Compound, Symmetry, System, Theory, Electron work function [eV]
SrNiSiN, P4/nmm, "(1 0 0) slab, 7.5 Å thick", PBEsol, 3.06
Ca2Ir2InSn3, Cm, "(0 1 0) slab, 10.8 Å thick", r2SCAN, 4.05